an a-Si0.7Hf0.3O1.71N0.19/GaN stack was studied in r2SCAN with hybrid band edges (remark: a learned potential made the glass), where its hole injection barrier equals 1.114 eV. NiSi2 on a Si(110) substrate, with Cl segregated at the interface was studied in r2SCAN with HSE06 band edges (remark: this method failed its lab check), where its ΦBn equals 0.27 eV and its ΦBp equals 0.85 eV. Within r2SCAN+rVV10, a Si(100)/Ba2BiSbO6(01-12) stack is found to have a minimum distance across the interface d_min of 1.65 angstrom. Within r2SCAN with hybrid band edges, an a-B2Hf2O7/SiGe3 stack (remark: a learned potential made the glass; this method failed its lab check) is found to have an electron injection barrier of 2.792 eV and a hole injection barrier of 3.714 eV. Os on a diamond(111) substrate was studied in r2SCAN, where its interfacial energy γ equals 3.94 J/m². Within r2SCAN+rVV10, P6/mmm VB2(10-11) on Fddd RuAl2(001) (remark: this method failed a lab check: work of separation) is found to have a work of separation (WoS) of 3.25 J/m². a PbTi0.75Zr0.25O3/Ag0.5K0.5NbO3 heterostructure, pseudomorphic on SrTiO3(001) was studied in a dielectric-dependent hybrid with spin–orbit coupling, where its valence band offset (PbTi0.75Zr0.25O3 relative to Ag0.5K0.5NbO3) equals 0.613 eV, its computed band gap of PbTi0.75Zr0.25O3 equals 2.437 eV and its computed band gap of Ag0.5K0.5NbO3 equals 2.588 eV. an In(101)/Cr2AlC(0001) stack was studied in r2SCAN+rVV10, where its work of separation (WoS) equals 3.06 J/m², its minimum distance across the interface d_min equals 2.58 angstrom and its ΔΦ (In relative to Cr2AlC) equals -0.74 eV. an a-Y0.7Al0.3O1.29N0.14/4H-SiC stack was studied in r2SCAN with hybrid band edges (remark: a learned potential made the glass; this method failed a lab check: barrier for electrons), where its electron injection barrier equals 0.414 eV. Ba0.5Pb0.5HfO3/BaZrO3 on BaZrO3(001) was studied in a dielectric-dependent hybrid with spin–orbit coupling (remark: this method failed a lab check: barrier for electrons), where its conduction band offset (BaZrO3 relative to Ba0.5Pb0.5HfO3) equals 0.246 eV. Pm-3m Ni3Ge(100) on I-42m Cu2CdGeSe4(001) was studied in r2SCAN+rVV10 with HSE06 band edges (remark: this method failed a lab check: a barrier's change between two metals on one substrate), where its ΦBn equals 0.15 eV and its ΦBp equals 0.68 eV. Within r2SCAN, TaSi2 on AlAs(110) is found to have an interfacial energy γ of 1.69 J/m². amorphous SiO2/largely crystalline HfO2 with an oxide layer of 50% Ba and 50% Y was studied in r2SCAN (remark: a learned potential made the glass), where its ΔVt equals -1.091 V, its added thickness equals 2.862 angstrom and its formation energy E_f per cation (crystalline oxide reference) equals -0.833 eV. Within r2SCAN+rVV10, a HoS(100)/Pt2Si(112) stack is found to have a work of separation (WoS) of 2.38 J/m², a minimum distance across the interface d_min of 2.85 angstrom and a ΔΦ (HoS relative to Pt2Si) of -2.90 eV. Within r2SCAN+rVV10, a ZrRu(100)/CrBr3(0001) stack (remark: this method failed a lab check: work of separation) is found to have a work of separation (WoS) of 1.82 J/m². Within r2SCAN with HSE06 band edges, C49-TiSi2 on a Ga2AsSb(001) substrate (remark: this method failed a lab check: a barrier's change between two contacts on one III–V crystal; this method failed a lab check: a barrier's change between two nitrides or other such compounds on Si or Ge) is found to have a ΦBn of 0.14 eV and a ΦBp of 0.27 eV.